Zn2Sn2As3P (C2), self-trapped hole
functional: r²SCAN+rVV10
remark: no self-trapped carrier was found
trapping energy E_trap: 0.00 eV

Ba3Al3As5 (R-3c), self-trapped electron
functional: r²SCAN+rVV10
remark: no self-trapped carrier was found
trapping energy E_trap: 0.00 eV

TiF4 (Pnma), self-trapped hole
functional: r²SCAN+rVV10
trapping energy E_trap: 1.95 eV
level energy relative to the VBM (E − E_VBM): 4.68 eV
energy cost of the lattice distortion: 2.73 eV
barrier height for site-to-site hopping: 1.03 eV

delafossite CuRhO2, self-trapped hole
functional: r²SCAN
remark: no self-trapped carrier was found
trapping energy E_trap: 0.00 eV